Formula & Symmetry & Method & Remark & Result \\
\hline
Mg4Ni3Rh & R-3m & r2SCAN & - & 3d orbital population per Ni atom (occupied states) 9.1; normalized first moment of the occupied Ni 3d projected density of states about E_F -1.62 eV; 4d orbital population per Rh atom (occupied states) 9.0; normalized first moment of the occupied Rh 4d projected density of states about E_F -2.28 eV \\
PbInCrF6 & P-31c & r²SCAN+U & - & m_h* (ab plane) 5.0 mₑ; m_h* (∥ c) 3.4 mₑ \\
Cs3PaNp2Te6 & C2/m & r²SCAN+rVV10 & - & saturation magnetization 0.24 T; spin polarization at the Fermi level 99 % \\
BaLaZn4 & Imm2 & r2SCAN & - & Re(ε) at 633 nm -5.9; ε″(633 nm) 19 \\
CrGe & P2_13 & r2SCAN & - & logarithmic volume derivative of the magnetic moment 1.73; incompressibility K 74.2 GPa \\
SrZnIn3 & I4mm & r2SCAN & - & electronic DOS at the Fermi energy 0.24 per eV per atom \\
RhPt9Zn2 & P4/mmm & r2SCAN & - & 4d-projected local density of states at the Fermi level per eV per rhodium atom 1.34; 5d-projected local density of states at the Fermi level per eV per platinum atom 0.90; 3d-projected local density of states at the Fermi level per eV per zinc atom 0.008 \\
i-MAX Y2Mo4Al3C3 & C2/c & r2SCAN & - & heat of formation -0.4 eV atom⁻¹ \\
MgPSeS2 & C2/m & HSE06 & - & calculated min. direct gap 3.47 eV; calculated band gap including spin-orbit coupling 3.43 eV \\
GdCu2O4 & C2/c & r2SCAN & - & C46 -6.3 GPa \\
Ba2(OH)2ICl & P3m1 & HSE06 & - & calculated band-gap energy 4.7 eV \\
VWCr2 & F-43m & r2SCAN & - & interband ε_2 at 3 eV 27; interband ε_2 at 5 eV 16 \\
Sc2ZrRh5Ge2 & P4/mbm & r2SCAN & - & avg. Bader charge (Sc) 1.67 e; avg. Bader charge (Zr) 1.67 e; avg. Bader charge (Rh) -1.01 e; avg. Bader charge (Ge) 0.03 e \\
ScIrSn & P-62m & r2SCAN & metallic, and in good metals electrons carry most of the heat & K/μ 2.78; v_l 4.36 km s⁻¹; transverse elastic wave velocity v_t 2.15 km s⁻¹; Debye velocity 2.41 km s⁻¹; Debye temperature 270 K; glass limit of κ_lat 0.68 W/(m·K) \\
Ca2FePt3Si4 & P-4m2 & r2SCAN & - & 3d orbital population per Fe atom (occupied states) 6.8; normalized first moment of the occupied Fe 3d projected density of states about E_F -2.41 eV; 5d orbital population per Pt atom (occupied states) 9.0; normalized first moment of the occupied Pt 5d projected density of states about E_F -4.48 eV; 3p orbital population per Si atom (occupied states) 3.1; normalized first moment of the occupied Si 3p projected density of states about E_F -3.81 eV \\
Y(CN2)F & P2_1/m & r2SCAN & - & K/μ 1.99; v_l 6.25 km s⁻¹; transverse elastic wave velocity v_t 3.43 km s⁻¹; Debye velocity 3.82 km s⁻¹; Debye temperature 495 K; glass limit of κ_lat 1.4 W/(m·K) \\
Ca2MnBr6 & C2/m & HSE06 & - & max abs(m) in Mn atomic spheres 4.58 μ_B \\
CaZr(SO4)3 & R3c & r2SCAN & - & heat of formation -2.2 eV atom⁻¹ \\
FeAlTeO6 & P-31c & r²SCAN+U & - & nearest-neighbour bond length d(Al–O) 1.90 Å; nearest-neighbour bond length d(Te–O) 1.92 Å; nearest-neighbour bond length d(Fe–O) 2.07 Å \\
Rb3BaMg2H9 & P-3m1 & r2SCAN & - & electron effective mass 0.62 mₑ \\
YMn4Si2 & Cmmm & r2SCAN & - & atomic volume 16 Å^3/atom \\
ZrPd3Si3 & Cmcm & r2SCAN & - & C11 270 GPa; C12 142 GPa; C13 143 GPa; C22 252 GPa; C23 107 GPa; C33 186 GPa \\
Hf3AlO & Cmcm & r2SCAN & - & atomic volume 16 Å^3/atom \\
HfZrCo2Zn & Imm2 & r2SCAN & - & Co-projected spin moment magnitude from a calculation with spin-orbit coupling 0.88 μ_B \\